Computed values

compound	space group	system	theory	remark	result
tetragonal MnFeCo3Ni3	#99	(001) in-plane biaxial strain of +1.5%	SevenNet-l3i5 (machine-learned potential)	-	energy relative to the unstrained cell 2.274 meV/atom; mean in-plane stress, positive in tension 2.049 GPa
monoclinic Zn2CdGa2GeO8	#8	uniaxial [010] strain of -1.5%	WC	-	mean electron effective mass 0.15 electron masses
monoclinic Be3ZnO3Se	#6	uniaxial [100] strain of -0.75%	PBEsol	-	energy relative to the unstrained cell 0.303 meV/atom; uniaxial stress, positive in tension -1.087 GPa
HgCdSeTe	P3m1	-	PBEsol	-	lowest optical phonon at the zone centre (negative if imaginary) 23.96 cm⁻¹
cubic MgGd4Rh	#216	-	PBE+U	-	net magnetic moment 5.03 μB per atom
monoclinic YAs3O8	#8	-	MACE-MPA-0 (machine-learned potential)	-	shear modulus (Hill average) 72.38 GPa; Young's modulus (Hill average) 161.9 GPa; Poisson's ratio (Hill average) 0.119; longitudinal speed of sound in a polycrystal 5.622 km/s; transverse speed of sound in a polycrystal 3.698 km/s; elastic Debye temperature 533.4 K
monoclinic titanium orthosilicate (TiSiO4)	#3	uniaxial [010] strain of +1.6%, laterally clamped	PBEsol	-	mean distance to the nearest neighbour 1.676 Å; shortest distance from O to its first shell of neighbours 1.624 Å; longest distance from O to its first shell of neighbours 1.817 Å
defect chalcopyrite zinc gallium selenide	-	-	PET-OMat-S (machine-learned potential)	-	volume 25.1 Å³ per atom
tetragonal TiMoRu2	#123	uniaxial [001] strain of +2%	AM05	-	density of states within about 0.2 eV of the Fermi level 0.770 states/eV per atom; mean Fermi velocity 4.409 10⁵ m/s
monoclinic RuPdSi2	#4	-	PBEsol	-	volume 13.1 Å³ per atom
trigonal NbSnS4	#156	-	PBE+D3(BJ)	-	density of states within about 0.2 eV of the Fermi level 0.376 states/eV per atom
orthorhombic TiTa2Al9	#69	(001) in-plane biaxial strain of +1.5%	PBEsol	-	lattice constant a 5.487 Å; lattice constant b 8.660 Å; lattice constant c 16.15 Å; density 5.647 g/cm³; mean distance to the nearest neighbour 2.686 Å; shortest distance from Ti to its first shell of neighbours 2.665 Å
cubic TaRu3	#221	uniaxial [110] strain of +1.5%, laterally clamped	PBEsol	-	density of states within about 0.2 eV of the Fermi level 1.123 states/eV per atom; mean Fermi velocity 4.774 10⁵ m/s; energy relative to the unstrained cell 4.948 meV/atom; uniaxial stress, positive in tension 7.449 GPa
SbInSe2Te	-	nanosheet	PBE+D3	without LO-TO splitting	highest zone-center phonon frequency 191 cm⁻¹
trigonal Ge2SbAsTe5	#156	-	GLLB-SC	-	calculated smallest direct gap 0.410 eV
Rb2AuCuO2	C2/m	-	PBEsol	-	bulk modulus 21 GPa
tetragonal LaLuAl2O6	#123	under an applied pressure of 4.5 GPa	PBEsol	-	hole mass (harmonic mean over directions) 1.314 m_e
rhombohedral ordered Sn0.2Si0.8C	#160	-	PET-OMat-S (machine-learned potential)	without LO-TO splitting	highest zone-center phonon frequency 911 cm⁻¹
rhombohedral Li2NbAsO6	#146	-	SevenNet-0 (machine-learned potential)	-	lowest optical phonon at the zone centre (negative if imaginary) 109.1 cm⁻¹
Ga3Se2S	Cm	-	PET-OMAD-S+D3(BJ) (machine-learned potential)	-	formation energy -0.59 eV per atom
hexagonal Mn3Fe3Sn2	#187	-	PBE	doubtful: it includes the strain energy of another functional's geometry	formation energy 0.10 eV per atom
HfZr2O6	C2	-2.4% uniaxial strain along [100]	PBEsol	-	calculated band gap 4.62 eV
LuTaO4	Cmmm	-	r2SCAN	-	formation energy -3.53 eV per atom
ordered W0.5Mo0.5S2	-	nanosheet, lattice parameters set to WMoSe4 values	HSE06@PBE	-	electron affinity 4.41 eV
rhombohedral TaCuAl10	#148	-	PBEsol	-	lattice constant a 4.981 Å; lattice constant c 26.34 Å; density 4.527 g/cm³; mean distance to the nearest neighbour 2.718 Å; shortest distance from Ta to its first shell of neighbours 2.768 Å; longest distance from Ta to its first shell of neighbours 2.876 Å
tetragonal ordered Ta0.5Nb0.5Ru	#123	(001) in-plane biaxial strain of -0.8%	optB88-vdW	-	volume 16.0 Å³ per atom
monoclinic ordered Cd0.25Mg0.75S0.875Se0.125	#8	-	PBEsol	-	hole mass (harmonic mean over directions) 0.598 m_e
tetragonal HfAu2	#139	under an applied pressure of 2 GPa	MACE-MPA-0 (machine-learned potential)	-	volume 18.4 Å³ per atom
orthorhombic HfSnO4	#74	-	PBEsol	-	calculated smallest direct gap 2.299 eV
monoclinic Ag2Cu3NiSn2	#6	-	MACE-MPA-0 (machine-learned potential)	-	bulk modulus 93 GPa
cubic ordered Mg0.25Zn0.75S	#221	under an applied pressure of 5 GPa	PBEsol	-	volume 15.4 Å³ per atom
SbNbC2	-	nanosheet, uniaxial strain εyy = -2.4%, y in-plane and ⊥ shortest lattice vector	GLLB-SC	-	mean electron effective mass 0.25 electron masses